Simulation summary

Cs2IrOCl5 (001) [Cmcm], 4.3 Å film; DFT (PBEsol); surface energy: 0.09 J/m²
ordered Mg2.5Zn0.5Ga2 (110) [P4/mmm], 4.7 Å film; DFT (PBEsol); surface energy: 0.73 J/m²
Tl2ReCl6 (111) [Fm-3m], 22.5 Å film; BLYP (remark: not the ground state); largest spin moment on one atom: 2.099 μB
Mg3S2Se (100) [Immm], 7.4 Å film; HSE12s; electron affinity: 3.26 eV
Ga6PAs2Sb3 [P3m1]; HSE06 hybrid DFT; theoretical gap between filled and empty levels: 0.062 eV
Rb2PuO2Cl4 [C2/m]; DFT (PBEsol); largest spin moment on one atom: 1.631 μB
Mg3VRh4 [P4/mmm]; DFT-LDA; density of states within about 0.2 eV of the Fermi level: 0.653 states/eV per atom; largest spin moment on one atom: 0.000 μB
Sc2TiZn3 (110) [P4/mmm], 4.6 Å film; HSE06 hybrid DFT (remark: doubtful: it includes the strain energy of another functional's geometry); surface energy: 1.55 J/m²